Computed values

| Crystal | Space group | Case | Functional | Remark | Result | measured |
|---|---|---|---|---|---|---|
| ordered Cd₀.₅Zn₀.₅WO₄ | P2 | (010)-plane biaxial strain: -1.5% | PBEsol | - | volume 12 Å³/atom | - |
| Si | C2/m | +1.6% biaxial strain in the (001) plane | PBEsol | - | lowest optical phonon at the zone centre (negative if imaginary) 80.02 cm⁻¹ | - |
| gallium aluminum arsenide (Ga₅AlAs₆) | Cm | - | r2SCAN | - | electron effective mass 0.08 m_e | - |
| ordered Hf₀.₅Zr₀.₅S₂ | - | two-dimensional (2D) nanosheet | PBE0@PBE | - | ionization potential 7.3 eV | - |
| ordered Si₀.₅Sn₀.₅ | P3m1 | - | LDA | - | volume 27 Å³/atom | - |
| GeSb₂S₂Te₂ | - | two-dimensional (2D) nanosheet, ε_biax = +0.8% in plane | HSE06@PBE | - | calculated band gap 1.3 eV | - |
| VOSe | Cmmm | ε_[100] = -2.4%, uniaxial | PBEsol | - | density of states within about 0.2 eV of the Fermi level 0.574 states/eV per atom; spin polarisation near the Fermi level 69.55 %; largest spin moment on one atom 1.094 μB; energy relative to the unstrained cell 8.748 meV/atom; uniaxial stress, positive in tension -7.937 GPa | - |
| barium strontium titanium oxide (Ba₂SrTi₃O₉) | P3m1 | - | HSE06 | - | calculated smallest direct gap 4.063 eV | - |
| Ag-Cu-Sn compound AgCuSn₂ | Pnnm | - | WC | - | density of states within about 0.2 eV of the Fermi level 0.336 states/eV per atom | - |
| 3C-SiC | F-43m | ε_[110] = -0.75%, uniaxial | r2SCAN | - | hole mass (harmonic mean over directions) 0.460 m_e | unstrained SiC (3C, F-43m): hole mass 0.45 m_e |
| tantalum vanadium carbide (TaVC₂) | R-3m | - | PET-OMat-S (machine-learned potential) | - | formation energy -0.5 eV/atom | - |
| CdZn3SO3 | Pm | -0.75% biaxial strain in the (001) plane | PBEsol | - | volume 15 Å³/atom | - |
| Ga₃NPAs | P3m1 | - | PET-OMAD-S (machine-learned potential) | - | lowest optical phonon at the zone centre (negative if imaginary) 55.05 cm⁻¹ | - |
| RuNiGeSi | P4mm | - | SevenNet-0 (machine-learned potential) | - | formation energy -0.3 eV/atom | - |
| lithium ruthenium palladium oxide (Li₃Ru₃PdO₈) | R-3m | at the lattice parameters of Li₃Fe₃PdO₈ | SCAN | doubtful: the run may have ended in a false, metastable or unconverged electronic or spin state | calculated band gap 0.0 eV | - |
| iridium nickel silicide (IrNi₃Si₄) | Cc | - | SCAN | doubtful: it includes the strain energy of another functional's geometry | formation energy -0.6 eV/atom | - |